Calculated properties

Q: What does r2SCAN+rVV10 give for the band of the skeletal bend at Si bonded to three C and three W (mixed with the W-C stretch of CH3 bonded to Si and W; symmetric W-Si stretch of Si bonded to three C and three W; one mode per cell) at the reacting site after the step SiMe3(NMe2) → SiMe3* + NMe2* on clean W(110) (1.1 nm² per periodic cell) (remark: not checked against measurements; the product may have lower forms)?
A: The infrared intensity I⊥ (per cell, field perpendicular to the surface plane) is 4.7 km/mol.

Task: estimate the HSE06 (partly with r2SCAN force constants) + T-matrix result for a Ge_Al center in AlN (in the q = -1 charge state) (remark: not checked against measurements; the defect's scattering is probably a little low; a charged defect's resonance can depend on the cell's size).
Answer: frequency of the lowest phonon-scattering resonance, sharp or broad, determined from scattering phase shifts 2.7 THz

Q: What does LAK on r2SCAN geometries give for an O atom (bonded to 2 In and 1 Zn; 3.12 Å from the defect) at an O vacancy holding two H (charge +2; as one H on metal and a hydroxyl; the missing O was bonded to 4 In; nearest metals In at 2.1 Å, In at 2.3 Å, In at 2.3 Å, In at 2.6 Å and Ga at 3.5 Å) in amorphous In-Ga-Zn-O (In:Ga:Zn = 3:1:2) (remark: such values missed their lab check; a learned potential made the glass)?
A: The oxygen-17 quadrupolar coupling C_Q is 4.40 MHz.

Q: What does harmonic transition-state theory on RPBE//rev-vdW-DF2 give for the surface step Ni(CO)4(ads) → Ni(CO)3(ads) + CO(ads) on Al/Ni-terminated NiAl(110) with a preadsorbed CO coverage of 4.3 nm⁻² (slab cell with a surface area of 0.94 nm²) (remark: any barrier to entering the layer is left out; may be too fast, as any rise to the separated fragments isn't counted)?
A: The base-10 logarithm of the reaction probability per incident gas molecule at 300 °C, if not blocked by the layer is -9.4.

Q: What does HISS give for Au on Si's site next to interstitial Na in diamond cubic Si in Fd-3m (net spin 0 μB at charge 0 and 1 μB at charge -1, in a metastable form at charge 0) (remark: the spin is unsure; a lower electronic state was found; such values missed their lab check)?
A: The FWHM at 0 K of the luminescence from electron capture by a centre of charge 0 is 0.09 eV.

Task: estimate the HSE06 on r2SCAN geometries result for an O atom (bonded to 3 Ga; to 4 Ga without the defect; 1.76 Å from the defect) at interstitial H (charge -1; as a hydroxyl; nearest metals Ga at 2.3 Å, Ga at 2.3 Å, Ga at 2.4 Å, Ga at 2.5 Å and Ga at 2.9 Å) in amorphous Ga2O3 (remark: such values missed their lab check; a learned potential made the glass; metals trap two of the electrons; includes a lasting rearrangement of the glass).
Answer: oxygen-17 quadrupolar coupling C_Q 4.68 MHz

Task: estimate the PBE0-D3(BJ)//ωB97X-D3(BJ) result for the reactant complex of the gas-phase abstraction W((CH3)3CN)2(N(CH3)2)2 + H → W((CH3)3CN)2(CH3NCH2)(N(CH3)2) + H2 (spin doublet) (remark: not checked against measurements).
Answer: enthalpy at 298 K with respect to the infinitely separated reactants -40.5 kJ/mol

Q: What does RPBE give for a Si dangling bond (backed by three Si) near the interface of HfO2 on Si(001) (0.7 Å into the Si from interface 2, the lower (001) face of Si against HfO2, total charge 0, reaction: Si-H + H2O → Si-OH + H2) (remark: one path at one site in one model; an end point may not be fully relaxed; more than one step, with one saddle converged; the path dips below its end; not checked against measurements)?
A: The back-reaction barrier, Eb,rev is 1.36 eV.